Computed values

We ran rev-vdW-DF2 on Cl loss from SiH3Cl* to give SiH3* and Cl* on the Si-terminated (112) facet of tetragonal-phase WSi2 already carrying 18.5 W adatoms per nm² (1.24 nm² cell) (remark: this method missed its lab check on clean surfaces' barriers; an adsorbed state may be short-lived; the layer is metastable; no saddle, as the path falls straight to the products; a reactant or product has no intact minimum) and found that its proposed-path peak energy vs. separately adsorbed products is 1.60 eV.
When HCOOH* → COOH* + H* on Mo(321) precovered with 5.4 I/nm² (1.11 nm² cell) is calculated with RPBE//rev-vdW-DF2 (remark: the layer rearranges into a higher form than its reference, and a lower one may exist; no saddle, as the path falls straight to the products), the proposed-path peak energy vs. separately adsorbed products is 0.74 eV.